We ran r2SCAN+SOC on NbTaSi2C4 in P3m1 (-0.8% uniaxial strain along [11-20]) and found that its average volume per atom is 12.3 Å³ per atom.

When ZrAgAl in P-6m2 is calculated with BLYP, the bulk modulus K is 96 GPa.

We ran rigid-ion Morse (force field) on GeO₄Ti in I4̄m2, no. 119 (under biaxial strain of -3.6% in the (110) plane, other dimensions fixed) and found that its strain energy is 45.30 meV per atom and its average in-plane stress (σxx + σyy)/2 (tensile > 0) is -20.21 GPa.

We ran DFT (PBEsol) on Fr2AgScBr2Cl4 in I4/mmm (remark: doubtful) and found that its CBM effective mass is 0.58 m0.

We ran HSE06 hybrid DFT on GdOSi in C2/m, no. 12 (uniaxial strain ∥ [112̄0]: -1%) and found that its maximum local spin moment is 6.931 Bohr magnetons, its strain energy is 0.964 meV per atom and its uniaxial normal stress (compression negative) is -1.735 GPa.

We ran DFT (PBEsol) on Ag₂AuPt in P6̄m2, no. 187 and found that its C13 is 120.2 GPa, its C33 is 256.1 GPa, its C44 is 32.47 GPa, its intraband plasma frequency ωp (isotropic average) is 7.220 eV, its intraband plasma energy for polarisation parallel to the basal plane is 7.713 eV and its orientation-averaged ρλ product is 9.336 10⁻¹⁶ Ω m².

When O₈ScTaTi₂ in I4̄m2, no. 119 is calculated with DFT (PBEsol), the average volume per atom is 11.7 Å³ per atom.

When FePt₂ in Immm, no. 71 is calculated with MACE-MPA-0 (machine-learned potential), the average volume per atom is 14.7 Å³ per atom.

When Pd₅Se₂Sn in I4/mmm, no. 139 (under biaxial strain of -1.5% in the (001) plane) is calculated with r2SCAN+D3(BJ), the min. optical phonon freq. at Γ (imag. as negative) is 65.69 1/cm.

When As₃Cu₂PY₂Zn₂ in Cm, no. 8 (under biaxial strain of -1% in the (001) plane) is calculated with r2SCANh+SOC, the average volume per atom is 18.8 Å³ per atom.

When NiInBi in P63mc is calculated with PET-OMat-S (machine-learned potential), the min. optical phonon freq. at Γ (imag. as negative) is 49.71 1/cm.

When BaClKSe in P4/mmm, no. 123 is calculated with M06-2X, the calculated direct gap Eg,dir is 5.315 eV.